* Ni3Si (space group Pm-3m), 0.2 at.% excess Si: RPBE + dilute-defect thermodynamics (remark: the same calculation in r2SCAN missed its lab check on diffusion in compounds; uses lower magnetic states in which it wasn't relaxed) effective activation energy at 300 °C of diffusion by the Ni vacancy, formation plus migration 2.04 eV, effective activation energy at 300 °C of diffusion by the Si vacancy, formation plus migration 4.69 eV, effective activation energy at 300 °C of diffusion by the Ni antisite-vacancy pair, formation plus migration 6.39 eV, effective activation energy at 300 °C of diffusion by the Si antisite-vacancy pair, formation plus migration 1.90 eV, effective activation energy at 300 °C of diffusion by the divacancy, formation plus migration 4.46 eV, effective activation energy at 300 °C of diffusion by the Ni interstitial, formation plus migration 3.50 eV
* m-HfO2 (100) slab in vacuum (P21/c, 6 cation layers), each surface carrying 1 added H2O per 27 Å²: one-shot HSE06 on r2SCAN+rVV10 orbitals and geometries (remark: not checked against measurements) energy relative to the bulk monoclinic (P21/c) phase and free H2O at 0 K 219.8 meV per cation
* zinc-blende ZnS(110), with one H2S for each top Zn, a third of them split into SH and H, Si atom (in C3H9Si; bonded to 3 C, and to S of the surface) of the adsorbed product of the step S-H* + SiMe3(NMe2) → S-SiMe3* + HNMe2, coverage 0.82 per nm²: r2SCAN on r2SCAN+rVV10 geometries (remark: the surface is metastable, as it has a lower form; the product may have lower forms) Bader charge of Si (ground state) 2.73 e, Bader charge of Si (with the core hole, counting its charge) 1.65 e, adsorbate's gain of Bader electrons with the core hole (which overstates the charge transfer) 0.58
* the reaction SiIOCH3* → SiOCH3* + I* on Si-terminated NbSi2(10-12): optB88-vdW//rev-vdW-DF2 (remark: not checked against measurements; the surface itself rearranges) reaction energy (each species adsorbed separately) -0.73 eV
* uncovered (0001) face of ruthenium, Si atom (bonded to N and 3 C) of intact adsorbed trimethyl(pyrrolidino)silane, coverage = 0.99/nm2: r2SCAN ΔSCF on r2SCAN+rVV10 geometries (remark: not checked against measurements; the hole is probably overscreened in this small cell) core-level Si 2p3/2 binding-energy shift (relative to Si bonded to N and 3 C in gaseous SiMe3(NC4H8), after adding the adsorbate-free surface's work function) 0.46 eV, final-state (screening) part of the Si 2p3/2 shift (relative to Si bonded to N and 3 C in gaseous SiMe3(NC4H8), after adding the adsorbate-free surface's work function) -1.81 eV
* Re on Al(111) in pseudomorphic registry: RPBE (remark: the same calculation in r2SCAN+rVV10 missed its lab check on wetting) energy per atom to add monolayer 1 from the unstrained bulk metal (negative if it wets) 0.95 eV, energy per atom to add monolayer 2 from the unstrained bulk metal -0.44 eV, energy per atom to add monolayer 3 from the unstrained bulk metal 0.29 eV, change in surface energy from the first monolayer, against the bulk metal 2.13 J/m², binding energy per atom of the first monolayer against free atoms (positive if bound) 6.09 eV, energy per atom to bury the first monolayer under the substrate's top layer -0.97 eV
* silanol-terminated (101) alpha-cristobalite SiO2 with 4.9 Q³ Si-OH sites per nm², ordered monolayer of the aminosilane C11H19NSi (O-H* + R-SiMe2(NMe2) → O-SiMe2R* + HNMe2, R = benzyl), 2.45 molecules per square nanometre, with 2 in the computational cell: rev-vdW-DF2 (remark: this kind of calculation missed its lab check; such tilts were far too large) mean tilt of the tails from the surface normal 32.5 degrees
* Al/F co-substituted polar orthorhombic Hf0.5Zr0.5O2, Al at 12.5% of the cation sublattice and F at 6.25% of the anion sublattice, no applied stress, one SQS realization with cell contents Hf14Zr14Al4O60F4: HSE06 (remark: not checked against measurements; a more distorted form of the stress-free polar phase is lower; uncertain, as one strain is very soft) Hill bulk modulus 154 GPa, Hill shear modulus 74 GPa
* contact between (111)-oriented fcc Cu and (0001)-oriented hcp Ru with an interlayer of 6.8 F atoms per nm², stacking from bottom to top, 13:12 coincidence cell, strain ≤ 1.4%, close-packed rows rotated by 16° from one crystal to the next: r2SCAN (remark: an idealized interface; a lower structure may exist) net Bader charge per area of the F -5.0 e/nm²
* the reaction CNH2* → CNH* + H* on N-terminated ε-TaN(10-11): harmonic transition-state theory on RPBE//rev-vdW-DF2 log10 of the forward rate constant in s⁻¹ (200 °C) 1.6, log10 of the forward rate constant in s⁻¹ (300 °C) 3.5, log10 of the forward rate constant in s⁻¹ (400 °C) 4.9, log10 of the backward rate constant in s⁻¹ (300 °C, per site at unit coverages) -1.9
* IrAl (space group Pm-3m), cleavage on the (110) plane, cut between atomic planes 2.12 Å apart, with Ir and Al outermost on both sides: r2SCAN traction (at a rigid opening of 1.4 Å) 14.8 GPa, traction (at a rigid opening of 1.9 Å) 7.44 GPa, traction (at a rigid opening of 2.6 Å) 2.27 GPa, traction (at a rigid opening of 3.6 Å) 0.55 GPa
* HfCl4(CO)⁺ → CO⁺ + HfCl4 (gas phase): ωB97M-V//ωB97X-D3(BJ) (remark: not checked against measurements) dissociation energy at 0 K 3.82 eV
* N at a subsurface interstitial site of Si-terminated C54-TiSi2(111), axes a < b < c, 1.5 N atoms/nm², most stable site 2.15 to 4.3 Å deep: rev-vdW-DF2 (remark: the clean surface is partly reconstructed) height of N above the clean surface's top atoms -3.27 Å, distance from N to the nearest Si 1.84 Å, distance from N to the nearest Ti 1.98 Å, Bader charge of N -2.12 e
* amorphous In-Ga oxide (In:Ga = 1:5), O atom (bonded to 1 In and 2 Ga; 3.92 Å from the defect) at an O vacancy holding one H (charge +1; as H on metal; the missing O was bonded to 1 In and 3 Ga; nearest metals Ga at 2.0 Å, In at 2.3 Å, Ga at 2.4 Å, Ga at 2.9 Å and In at 3.6 Å): r2SCAN (remark: not checked against measurements; a learned potential made the glass; without the cell's charged background, about 0.2 eV higher per unit of positive charge; with the core hole its sign may differ) initial-state O 1s binding-energy shift (relative to its element's mean in the defect-free film) -0.25 eV, initial-state O 1s binding-energy shift (relative to the same atom without the defect) 0.06 eV
* interstitial H in non-crystalline In2O3, site average: HSE06 (remark: a learned potential made the glass; not checked against measurements; the RPA puts such levels lower in energy; some of its traps are shallow in r2SCAN, and may ionise in a larger cell) transition level below conduction band (+1/-1) -1.11 eV, transition level below conduction band (+1/-1, after any downhill hop at each charge) -1.12 eV
* amorphous Al2O3 surface bearing 7.2 OH groups per nm², reaction [C6H6N]* + WF6 → F* + [C6H6N]WF5 at a full inhibitor layer of aniline (bound by aniline + OH* → C6H6N* + H2O; 4.5 per nm²), A = 1.11 nm² per cell: optB88-vdW//r2SCAN+rVV10 (remark: not checked against measurements; from a constrained structure, not a true saddle; one patch of a glass that a learned potential made; the slab has a lower form; the top may be a constrained point on the way into the layer) transition-state energy (relative to the separated reactants) 1.26 eV, activation barrier (from the adsorbed state) 1.68 eV
* amorphous InGaZnO4 (cooled at 270 K/ps), Ga atom (neighbours O at 1.86, 1.92, 1.93 and 2.20 Å; H at 1.59 Å; nearest metal Zn at 2.94 Å; 1.59 Å from the defect) at interstitial H (charge -1; as H on metal; nearest metals Ga at 1.6 Å, Zn at 2.3 Å, Zn at 2.5 Å, In at 3.1 Å and Ga at 3.1 Å): r2SCAN (remark: such values missed their lab check; a learned potential made the glass; usually not the lowest form at this charge) quadrupole coupling C_Q of ⁷¹Ga -25.6 MHz, field-gradient asymmetry η 0.55
* tungsten disilicide (WSi2), [1-10] step on the (110) surface, C11b structure, unreconstructed, one layer high, from the vicinal (1 1 -1) surface with terraces 7.8 Å wide, third lowest-energy edge termination in PBEsol at midway chemical potentials, whose least coordinated atom is W with 5 neighbours, with 1 fewer Si atom per period than the crystal and its terraces would have: r2SCAN+rVV10 on rescaled PBEsol geometries (remark: such dipoles came out smaller than the few measured ones) step dipole moment per period (positive if it lowers the work function) 0.370 D
* GeO(OH)⁻(g) → Ge(OH)⁻(g) + O(g): ωB97M-V//ωB97X-D3(BJ) (remark: not checked against measurements) dissociation energy at 0 K 6.47 eV
* monoclinic zirconium oxide, interstitial Al: HSE06 distance from the Al atom to its nearest neighbour, O (charge +3) 1.78 Å, distance from the Al atom to its nearest neighbour, O (charge +1) 1.76 Å
* In on free-standing divacancy graphene: RPBE on r2SCAN+rVV10 geometries (remark: not checked against measurements; a trap on the path costs more to leave; leaving the opening costs more) barrier to pass through the sheet from where it lands 1.20 eV
* a-GaZnO (Ga:Zn = 1:1), O atom (neighbours Ga at 1.83 Å (which has 4 O), Zn at 1.88 Å (3 O), Zn at 2.02 Å (4 O); 2.81 Å from the defect) at an O vacancy (charge +1; the missing O was bonded to 2 Ga and 1 Zn; nearest metals Zn at 1.5 Å, Ga at 1.8 Å, Ga at 3.0 Å, Ga at 3.1 Å and Ga at 3.3 Å): HSE06 on r2SCAN geometries (remark: a learned potential made the glass; this form is never the stable one in HSE06) net s spin on the atom (in its PAW sphere) 0.011 electrons, net p spin on the atom (in its PAW sphere) 0.090 electrons
* reaction of adsorbed EtCp with adsorbed O to form cyclo[C(CH2CH2)CHCHCHCH]* and OH* on the Mo(110) surface: harmonic transition-state theory on optB88-vdW//rev-vdW-DF2 (remark: the same calculation in rev-vdW-DF2 missed its lab check on barriers) log10 of the forward rate constant in s⁻¹ (200 °C, per site at unit coverages) -1.5, log10 of the forward rate constant in s⁻¹ (300 °C, per site at unit coverages) 0.9, log10 of the forward rate constant in s⁻¹ (400 °C, per site at unit coverages) 2.5, log10 of the backward rate constant in s⁻¹ (300 °C, per site at unit coverages) 7.2
* HNMe2 adsorbed on amorphous Si2N2O with 1.7 NH2, 3.4 OH and 3.4 NH per nm², molecular adsorption, coverage 0.85 nm⁻²: r2SCAN+rVV10 (remark: not checked against measurements; one small patch, and a learned potential made the glass; the surface is metastable, as it has a lower form) adsorption energy (negative if bound) -0.79 eV